First-principles data

With PBEsol ΔSCF on r2SCAN+rVV10 geometries, we obtain for an S atom (in CH3O3S; bonded to 3 O and C) of reacted MeSO3H (split into CH3O3S (on Hf) and H (on O)) on monoclinic HfO2(-111) hydroxylated to 2.3 bridged and 2.3 terminal OH groups/nm² (adsorbed at an areal density of 0.76/nm²) (remark: not checked against measurements; other products may be lower) a core-level S 2p3/2 binding-energy shift (relative to S bonded to 3 O and C in gaseous MeSO3H) of -1.51 eV.